First-principles data

Within DFT-PBEsol, Co at the (10-11)[1-210] symmetric tilt grain boundary in hcp Ru (substituting for Ru, 1.52 solute atoms per nm²) (remark: the functionals differ on the solute's moment) is found to have a local magnetic moment on the Co solute of 0.00 Bohr magnetons.

Within r2SCAN-D4//ωB97X-D3(BJ), the gas-phase ion-pair formation e⁻ + SiCl2(SMe2) → SiCl(SMe2)⁺ + Cl⁻ + e⁻ (remark: not checked against measurements) is found to have a 0 K thermochemical limit for the reaction of 6.97 eV.